Computed values

Crystal  Space group  Case  Method  Electronic DOS in a window of about ±0.2 eV centered on the Fermi energy [states/eV per atom]
D0a Cu3Al  -  (001) face, d_slab = 9.0 Å  PBE+D4  0.310
hcp copper  -  (0001) face, d_slab = 22.7 Å  PBEsol  0.339
YAlSi  Cmcm  (110) face, d_slab = 14.9 Å  LDA  0.463
ordered TaAs0.5P0.5  Imm2  (010) face, d_slab = 6.8 Å  r²SCAN  0.443